compound	symmetry	functional	remark	net magnetic moment μ [Bohr magnetons per atom]
barium metavanadate	Pmc2₁, No. 26	r2SCAN	-	0.00
Sc₂Ti₁₁Mo₈Pt₃B₂₄	Pmmm, No. 47	r2SCAN	-	0.00
RhNbO₄	Cmmm, No. 65	r2SCAN	-	0.00
chalcopyrite magnesium silicon phosphide	-	HSEsol	-	0.00
SrAgTeF	P4/nmm, No. 129	r²SCAN+rVV10	-	0.00
TiCuGe	I4/mmm	r2SCAN	-	0.00
Ge₂AsTe₃Cl	R3̄m, No. 166	r²SCAN+D4	-	0.00
Sc₂ON	R3̄m, No. 166	r2SCAN	-	0.00
FeRuIrGe	P4/nmm, No. 129	r2SCAN	-	1.11
La₁₁LuZn₁₁GeSi₁₂	P6̄m2, No. 187	r2SCAN	-	0.00
FePtP₆	Pn3̄, No. 201	r2SCAN	-	0.00
Lu₂Tc₃Ge	P6₃/mmc, No. 194	r2SCAN	-	0.00
YAu₂Ga	Cmcm, No. 63	revTPSS	-	0.00
CsScTe₂	R3̄m, No. 166	r²SCAN+rVV10	-	0.00
Dy₂MgGeO₆	P2₁/c, No. 14	HSE06	4f moments left out	0.00
MgHf₂O₅	Cmcm, No. 63	HSE06	-	0.00